Computed values

## Rb2KPdCl5F [Cm]
r²SCAN+SOC results
calculated E_g: 0.00 eV

## lead tin sulfide (Pb2SnS3) [Immm], (010) in-plane biaxial strain of +1.5%
HSE06 results
calculated E_g: 0.48 eV

## La-Rh-Ag compound La2Rh2Ag [P2/m], (001) in-plane biaxial strain of -1.2%
PBEsol results
remark: doubtful: it relaxed to a cell whose proportions differ from the given one's by over 8%
calculated E_g: 0.00 eV

## Zr-Au-Ag compound Zr2Au3Ag [P4mm]
HSE06 results
calculated E_g: 0.00 eV

## BaLaCuS2Se [Cmcm]
HSE06 results
calculated E_g: 2.17 eV

## KMg4SbBi2 [P4/mmm], ε_[001] = +0.8%, uniaxial
HSE06 results
calculated E_g: 1.21 eV

## lanthanum gold sulfide (La3AuS6) [P-1]
PBE0 results
calculated E_g: 2.41 eV

## Hf-Ta-W-Mo compound HfTaWMo [Pmmm]
HSEsol results
calculated E_g: 0.00 eV